DFT results

A neutral Co vacancy (V_Co) (site 1 of 2) in tetragonal RuCo₂CuAl₄ (P4/mmm) (32 atoms per supercell) was studied in HSE06, where its density of electronic states g(E) within roughly 0.4 eV on either side of the Fermi level equals 0.160 states/eV per atom.

Au substituting for Cu (Au_Cu) in cubic MgCu₄In (F4̄3m) (on 1 of 16 sublattice sites) was studied in HSE06, where its density of electronic states g(E) within roughly 0.4 eV on either side of the Fermi level equals 0.326 states/eV per atom.

monoclinic Ac₄CoCl₅ (C2/m) was studied in r²SCAN, where its density of electronic states g(E) within roughly 0.4 eV on either side of the Fermi level equals 0.378 states/eV per atom.

Ti substituting for Sc (Ti_Sc) in tetragonal ScNbAs (P4/nmm) (on 1 of 8 sublattice sites) was studied in HSE06, where its density of electronic states g(E) within roughly 0.4 eV on either side of the Fermi level equals 0.382 states/eV per atom.

Within HSEsol, trigonal Li₂MgNi₃H₉ (P3̄m1) is found to have a density of electronic states g(E) within roughly 0.4 eV on either side of the Fermi level of 0.106 states/eV per atom.

Within HSE06, a neutral As vacancy (V_As) in orthorhombic Sc₃CAs (Cmcm) (30 atoms per supercell) is found to have a density of electronic states g(E) within roughly 0.4 eV on either side of the Fermi level of 0.519 states/eV per atom.

Cd substituting for Zn (Cd_Zn) in tetragonal CaZn₂GaAl (I4̄m2) (on 1 of 10 sublattice sites) was studied in HISS, where its density of electronic states g(E) within roughly 0.4 eV on either side of the Fermi level equals 0.284 states/eV per atom.

Within HSE06, Al3N2As (P3m1) is found to have a density of electronic states g(E) within roughly 0.4 eV on either side of the Fermi level of 0.068 states/eV per atom.

Within mBEEF, a neutral Ti vacancy (site 2 of 3) in Ti6TaAlC4 (P-6m2) (48-atom cell) is found to have a density of electronic states g(E) within roughly 0.4 eV on either side of the Fermi level of 0.424 states/eV per atom.

Within LDA, tetragonal VMoPd (P4/nmm) is found to have a density of electronic states g(E) within roughly 0.4 eV on either side of the Fermi level of 0.998 states/eV per atom.

Li substituting for Ag in PtAgCu6 (P4/mmm) (1 in 4) was studied in PBEsol, where its density of electronic states g(E) within roughly 0.4 eV on either side of the Fermi level equals 0.298 states/eV per atom.

Zn substituting for Pt (Zn_Pt) in rhombohedral Nb₂Mn₃Pt (R3̄m) (on 1 of 4 sublattice sites) was studied in PBEsol, where its density of electronic states g(E) within roughly 0.4 eV on either side of the Fermi level equals 1.139 states/eV per atom.

Si substituting for S (Si_S) in 1T-NbS₂ (on 1 of 18 sublattice sites) was studied in r²SCAN+D3(BJ), where its density of electronic states g(E) within roughly 0.4 eV on either side of the Fermi level equals 0.487 states/eV per atom.

hexagonal Pd₃B (P6₃22) was studied in TM, where its density of electronic states g(E) within roughly 0.4 eV on either side of the Fermi level equals 0.366 states/eV per atom.

fluorite-type PtGa₂ (Fm3̄m) was studied in r²SCAN (remark: doubtful), where its density of electronic states g(E) within roughly 0.4 eV on either side of the Fermi level equals 0.324 states/eV per atom.

Within vdW-DF-C09, Ca substituting for La (Ca_La) (15-fold site) in monoclinic La₄Pd₂Sn₅ (C2/m) (on 1 of 12 sublattice sites) is found to have a density of electronic states g(E) within roughly 0.4 eV on either side of the Fermi level of 0.541 states/eV per atom.

W substituting for Zr (W_Zr) in cubic ZrRhZnIn (F4̄3m) (on 1 of 8 sublattice sites) was studied in r²SCAN, where its density of electronic states g(E) within roughly 0.4 eV on either side of the Fermi level equals 0.248 states/eV per atom.

Within r²SCAN, Hf substituting for Zr (Hf_Zr) in tetragonal ScZrAl (I4mm) (on 1 of 9 sublattice sites) is found to have a density of electronic states g(E) within roughly 0.4 eV on either side of the Fermi level of 0.755 states/eV per atom.

orthorhombic Co₂NiCuAl₄ (Amm2) was studied in TM, where its density of electronic states g(E) within roughly 0.4 eV on either side of the Fermi level equals 0.490 states/eV per atom.

Within AM05, hexagonal Ta₃Nb₂N₅ (P6̄m2) is found to have a density of electronic states g(E) within roughly 0.4 eV on either side of the Fermi level of 0.122 states/eV per atom.

Ta substituting for Hf (Ta_Hf) in tetragonal CaHfIr (P4/nmm) (on 1 of 8 sublattice sites) was studied in AM05, where its density of electronic states g(E) within roughly 0.4 eV on either side of the Fermi level equals 0.883 states/eV per atom.

Within r²SCAN, a neutral Bi vacancy (V_Bi) (site 2 of 3) in orthorhombic Cs₄TlBi₃ (Pmm2) (32 atoms per supercell) is found to have a density of electronic states g(E) within roughly 0.4 eV on either side of the Fermi level of 0.480 states/eV per atom.

A neutral Ge vacancy (V_Ge) in hexagonal Sc₄GeC₂Bi (P6̄m2) (32 atoms per supercell) was studied in PBEsol, where its density of electronic states g(E) within roughly 0.4 eV on either side of the Fermi level equals 0.385 states/eV per atom.

A neutral Al vacancy (V_Al) (site 4 of 7) in tetragonal Ti₄NbAl₁₁ (P4mm) (64 atoms per supercell) was studied in MS0, where its density of electronic states g(E) within roughly 0.4 eV on either side of the Fermi level equals 0.433 states/eV per atom.